Simulation summary

We ran RPBE ΔSCF on r²SCAN+rVV10 geometries on an O atom (bonded to H and C, and to Ru of the surface) of intact adsorbed MeOH on RuAl(110) (clean surface) (coverage 1.00 per nm²) (remark: not checked against measurements) and found that its core-level O 1s binding-energy shift (relative to O bonded to H and C in gaseous MeOH, after adding the adsorbate-free surface's work function) is -1.17 eV.
When the reaction O-H* + Ru(EtCp)(NC4H4) → O-Ru(EtCp)* + pyrrole (Ru(EtCp)(NC4H4) = (ethylcyclopentadienyl)(pyrrolyl)ruthenium) at a full inhibitor layer of acetic acid (bound by AcOH + OH* → C2H3O2* + H2O; 3.4 per nm²) on amorphous SiO2 surface bearing 4.1 OH groups per nm² (1.45 nm² cell, gas at 10 Pa) is calculated with transition-state theory on r²SCAN+rVV10 (remark: not checked against measurements; from a constrained structure, not a true saddle; one patch of a glass that a learned potential made; the separated products may be too high; the slab has a lower form; with estimated vibrations), the log10 of the net rate per site in s⁻¹ at 150 °C, ignoring competing reactions is -22.2, the log10 of the net rate per site in s⁻¹ at 250 °C, ignoring competing reactions is -18.4 and the log10 of the net rate per site in s⁻¹ at 350 °C, ignoring competing reactions is -15.8.
We ran PBEsol at r²SCAN's lattice on Ba on Hf's site next to N on O's site in monoclinic HfO2 (P21/c) (charge +2, at a 3-fold site of O, C1 symmetry, local vibrational mode: the 2nd highest of 2, an asymmetric O-N-O stretch) (remark: its lab check passed, but had no case like this) and found that its harmonic vibrational frequency is 876 cm^-1.
We ran scalar-relativistic PBE0 on an isolated pair of neutral Zr and Te atoms (lowest electronic state found, relative to the separate atoms) (remark: not checked against measurements) and found that its interatomic potential energy U(r) at r = 0.35 Å is 8213.9 eV, its interatomic potential energy U(r) at r = 0.4 Å is 5632.2 eV, its interatomic potential energy U(r) at r = 0.45 Å is 4025.6 eV, its interatomic potential energy U(r) at r = 0.5 Å is 2988.5 eV, its interatomic potential energy U(r) at r = 0.6 Å is 1729.3 eV and its interatomic potential energy U(r) at r = 0.7 Å is 1017.4 eV.
When SiHOC(CH3)(CHC(CH3)(O))* → SiOC(CH3)(CHC(CH3)(O))* + H* on Ni(111) is calculated with harmonic transition-state theory on optB88-vdW//rev-vdW-DF2 (remark: the same calculation in rev-vdW-DF2 missed its lab check on barriers), the lg(k_fwd/s⁻¹) at 200 °C is 8.5, the lg(k_fwd/s⁻¹) at 300 °C is 9.4, the lg(k_fwd/s⁻¹) at 400 °C is 10.0 and the log10 of the reverse rate constant in s⁻¹ at 300 °C, per site at unit coverages is 8.6.
When an interstitial La atom in fluorinated silicate glass (SiOF) containing 7% F (charge 0, mean over cells' lowest sites) is calculated with DFT-r2SCAN (remark: this method missed its lab check; the glass is a bond-switching model), the d_NN of La is 2.14 Å.
When Ta on C's site in 4H-SiC (P63mc) (4H polytype, quasi-cubic (k) C site, charge +1, Ta relaxed off the site) is calculated with DFT-PBEsol (remark: from a small supercell, whose images affect the defect strongly), the distance r(Ta–Si) to the 3 nearest Si atoms adjacent to Ta or to its site before relaxation is 2.30 Å, the Ta–Si bond-stretching force constant k (3 closest Si among the neighbours of Ta and of its original site) is 18.6 eV/Å², the d(Ta–C) for the nearest C atom among the neighbours of Ta and of its original site is 2.35 Å, the Ta–C stretching force constant for the nearest C among the neighbors of Ta and of its initial site is 6.1 eV/Å², the d(Ta–C) for the 2nd–3rd closest C neighboring Ta or its starting site is 2.36 Å and the Ta–C bond-stretching force constant k (2nd–3rd closest C among the neighbours of Ta and of its original site) is 5.1 eV/Å².
We ran RPBE//rev-vdW-DF2 on Co(CH3C(CH2)CH3)Cl adsorbed on Al/Co-terminated CoAl(110) (remark: the same calculation in rev-vdW-DF2 missed its lab check) and found that its reaction energy to form it from solid cobalt and gaseous CH4, HCl and H2 is 3.38 eV.
We ran DFT-PBEsol on the band of the in-plane vibration of H bonded to three Ru (the higher in wavenumber of 2 such; one mode per cell) at the reacting site before the step OMe* + H* → MeOH (earlier: MeOH dissociates at a bond to H) on pristine Ru(0001) slab (1.0 nm² cell) (remark: not checked against measurements) and found that its IR band intensity per simulation cell (electric field along the surface normal) is 0.1 km/mol.
When the reaction SiH4(g) + Cl* → H* + SiH3Cl(g) (exchange with a surface group; the two bonds swap partners) at a surface Si atom on chlorine-covered silicon (111) surface (1.15 nm² cell) is calculated with transition-state theory on r²SCAN+rVV10 (remark: not checked against measurements), the log10 of the number of barrier crossings per second per free site from the gas at 1 Torr, 400 °C is -12.8, the log10 of the number of barrier crossings per second per free site from the gas at 1 Torr, 600 °C is -9.3, the log10 of the number of barrier crossings per second per free site from the gas at 1 Torr, 800 °C is -7.0 and the log10 of the number of barrier crossings per second per free site from the gas at 1 Torr, 1000 °C is -5.5.
When the gas-phase reaction Te(tBu)Cl → TeCl + tBu is calculated with a collision-limit estimate on CCSD(T)//PBE0-D3(BJ) (remark: not checked against measurements; spin-orbit coupling is treated only roughly), the log10 of the upper limit to the high-pressure-limit rate constant (s⁻¹) at 200 °C is -4.5, the log10 of the upper limit to the high-pressure-limit rate constant (s⁻¹) at 300 °C is -0.4 and the log10 of the upper limit to the high-pressure-limit rate constant (s⁻¹) at 400 °C is 2.4.
We ran PBE0-D3(BJ)//ωB97X-D3(BJ) on the gas-phase dissociative electron attachment e⁻ + WF5(OtBu) → WF5⁻ + OtBu (remark: not checked against measurements) and found that its thermodynamic threshold energy at 0 K is 1.78 eV.
When a Cl atom (bonded to Si; one of 2 alike) of gaseous dichlorosilane (SiH2Cl2) (isolated molecule) is calculated with r²SCAN ΔSCF on r²SCAN+rVV10 geometries, the Cl 2p3/2 BE (vs. E_vac, one-point calibration to experiment) is 206.45 eV, the Cl 2p3/2 binding energy shift relative to Cl bonded to H in gas-phase HCl is -0.94 eV, the Cl 2p3/2 initial-state shift vs. H-bound Cl in HCl(g) is 0.01 eV and the screening term in ΔE_B(Cl 2p3/2) relative to H-bound Cl in HCl(g) is -0.95 eV.
When near-interface O vacancy in HfSiO4/Si(001) (5.7 Å into the amorphous HfSiO4 from interface 2, the lower (001) face of Si against HfSiO4, at a site bonded to 2 Si) is calculated with DFT-r2SCAN (remark: one site in one model; a metastable level in HSE06; not converged with the cell's size; a lower structure may be missing; the same calculation in HSE06 missed its lab check), the +2/+1 CTL with respect to the VBM of Si is 0.23 eV.
When the gas-phase dissociation GeF2Cl⁻ → GeFCl⁻ + F is calculated with ωB97M-V//ωB97X-D3(BJ) (remark: not checked against measurements), the 0 K dissociation energy is 5.73 eV.
When YNiIn2 (Cmcm, no. 63) (r2SCAN structure, axes a < c < b) is calculated with LAK, the resistivity–mean free path product for transport along a, constant-λ approximation is 14.3 ×10⁻¹⁶ Ω m², the ρλ along the b axis at constant λ is 21.9 ×10⁻¹⁶ Ω m², the ρλ along the c axis at constant λ is 25.0 ×10⁻¹⁶ Ω m² and the ρ_0λ from the directionally averaged conductivity in the constant-mean-free-path approximation is 19.3 ×10⁻¹⁶ Ω m².
When gaseous Si(SiCl3)Cl⁺ (doublet, cation of: chloro(trichlorosilyl)silicon) is calculated with ωB97X-D3(BJ), the zero point energy (ZPE) is 0.226 eV, the min. harmonic vib. freq. is 6 cm^-1 and the highest ν_harm is 692 cm^-1.
When an As dangling bond (backed by one As, one Ga and one In) with added H near the interface of Al2O3 on As-terminated In0.5Ga0.5As(001) (0.9 Å into the In0.5Ga0.5As from interface 1, the upper As-terminated (001) face of In0.5Ga0.5As against Al2O3) is calculated with HISS (remark: one site in one model; a lower structure may be missing; includes a wider rearrangement of the stack; the defect moves or rebonds away from this site; not checked against measurements), the E_b vs. free H atom (E_F = E_c of In0.5Ga0.5As, > 0 if bound) is 2.54 eV.
When W on Al's site in wurtzite AlN (P63mc) (in its lowest form at each charge) is calculated with DD-r²SCAN (remark: not checked against measurements), the lowest principal value of the elastic dipole tensor for q = +2, E_F = E_VBM (positive = expansive) is 1.9 eV, the P_2 (principal elastic dipole components ordered P_1 ≤ P_2 ≤ P_3, positive = expansive), q = +2, E_F = E_VBM is 4.5 eV and the largest elastic dipole eigenvalue at charge +2, Fermi energy at the valence-band maximum (positive if the lattice expands) is 14.7 eV.
When missing O atom near the interface of amorphous Al2O3 with amorphous In3GaZn2O8 (1.3 Å into the amorphous In3GaZn2O8 from interface 1) is calculated with HISS (remark: one site in one model; shallow levels aren't counted; a nearby site is lower; a lower state of another sort isn't counted; a lower structure may be missing), the charge state stable throughout the band gap of amorphous In3GaZn2O8 is 2 e.
We ran RPBE//rev-vdW-DF2 on C–H scission of CpH* to (Cp)* and H* over the IrAl(110) facet terminated by aluminum and iridium and found that its activation energy from the adsorbed reactant is 1.12 eV and its transition-state energy relative to the gas-phase reactant is 0.29 eV.
We ran transition-state theory on rev-vdW-DF2//r²SCAN+rVV10 on MoO2Cl2 adsorbed on a full inhibitor layer of pyrrole (bound by pyrrole → C4H4N* + ½ H2; 4.6 per nm²), less one molecule per cell, on clean (110) surface of molybdenum (1.54 nm² cell, gas at 10 Pa) (remark: not checked against measurements; the inhibitors move aside, over an unknown barrier; with estimated vibrations) and found that its log10 θ_mol,eq (fractional, non-reactive) at 400 °C is 0.0.
When the gas-phase dissociation CF3OCF=CF2 → CF3O + C2F3 (parent molecule: perfluoro(methyl vinyl ether)) is calculated with r²SCAN-D4//ωB97X-D3(BJ) (remark: not checked against measurements), the bond dissociation energy at 0 K is 4.47 eV.
We ran CCSD(T)//PBE0-D3(BJ) on the gas-phase reaction PI → P + I and found that its bond strength as the dissociation enthalpy at T = 298 K is 196.2 kJ mol⁻¹.
We ran PBEsol + dilute-defect thermodynamics on silicon displaced off-center from the lutetium lattice site in LuSi (Cmcm, no. 63) (remark: not checked against measurements) and found that its effective E_f of the defect in stoichiometric material at low T is 2.56 eV.
We ran DFT-r2SCAN on an O atom (bonded to 3 Ga; 3.26 Å from the defect) at an O vacancy (charge 0; the missing O was bonded to 3 Ga; nearest metals Ga at 1.1 Å, Ga at 1.7 Å, Ga at 2.6 Å, Ga at 3.1 Å and Ga at 3.5 Å) in amorphous Ga2O3 (remark: such values missed their lab check; a learned potential made the glass) and found that its NQCC C_Q for ¹⁷O is 6.71 MHz and its asymmetry parameter of the nuclear quadrupole interaction is 0.10.
We ran r²SCAN+rVV10 on an antiparallel bilayer of Bi2Se3 on InSe in AbbA BaCbA stacking (sites lettered from the bottom, anions in capitals, strained to a common lattice) (remark: not checked against measurements) and found that its vdW gap d_vdW (atomic plane to atomic plane) is 3.077 Å, its electrostatic potential jump from the vacuum below to the vacuum above is 17.4 mV, its interlayer shear mode of rigid layers is 10.7 cm^-1, its wavenumber of the rigid-layer breathing mode is 21.8 cm^-1 and its areal density of electrons transferred from the bottom to the top layer is 0.43 ×10¹² cm⁻².
We ran r²SCAN+rVV10 with HSE06 band edges on Sn on Al's site in AlSb (F-43m) (remark: a further charge may be stable; this method missed its lab check) and found that its highest thermodynamically stable charge state is 1 e and its q_min (lowest stable charge state) is 0.00 e.
We ran r²SCAN+rVV10 on the reaction O-H* + Hf(NEt2)4 → O-Hf(NEt2)3* + HNEt2 (first ligand exchange) on hydroxylated α-Al2O3(0001), with 15.3 bridging OH per nm² (1.37 nm² cell) (remark: this method missed its lab check on barriers; a higher saddle may lie on the way) and found that its E_a from the adsorbed state is 0.71 eV, its relative energy of the transition state (zero = separated reactants) is -0.51 eV and its reverse barrier from the adsorbed products is 0.01 eV.
When a S dopant on an O site in c-In2O3 (charge +1, spin 1/2, about C1 symmetry, nucleus: S with 4 In at 2.36 to 2.81 Å and 1 O at 2.38 Å, part of the defect and with the most spin) is calculated with r²SCAN on HSE06 geometries (remark: this charge is never the stable one; the isotropic part lacks core polarization), the A_iso(³³S) is 82.3 MHz and the ³³S axial hyperfine coupling constant b (where A∥ = a + 2b) is 42.0 MHz.
We ran DFT-r2SCAN on an In atom (bonded to 5 O; 3.70 Å from the defect) at interstitial H (charge +1; as a hydroxyl; nearest metals Ga at 2.4 Å, In at 2.6 Å, In at 2.6 Å, In at 2.9 Å and Ga at 3.2 Å) in non-crystalline In–Ga–Zn oxide with [In]:[Ga]:[Zn] = 4:1:1 (remark: not checked against measurements; a learned potential made the glass; without the cell's charged background, about 0.2 eV higher per unit of positive charge; with the core hole its sign may differ) and found that its In 1s BE shift (initial state only) vs. mean In BE of the defect-free film is 0.68 eV and its initial-state chemical shift of the In 1s XPS binding energy from the same atom's defect-free value is 0.08 eV.
We ran LC-ωPBE-D3(BJ)/SMD//B3LYP-D4 on the rupture of the Y–O linkage of Y(OH)2(H2O)–OSi(OH)3 (a molecular model of yttrium silicate) on reaction with HF in water (3 further explicit waters, etchant at 1 mol/L, an alternative to the lowest path found, a path on which the metal first binds the new group) (remark: this method missed its lab check; the metal has fewer neighbors than in many solids, so may react far more easily than its film; the metal may hold too few waters; ωB97M-V's barriers on metals are below measured ones; forms with a further bridge, which can be much lower, were left out) and found that its effective activation Gibbs energy at 25 °C (maximum rise above the lowest preceding minimum, reactants included) is 52.0 kJ mol⁻¹.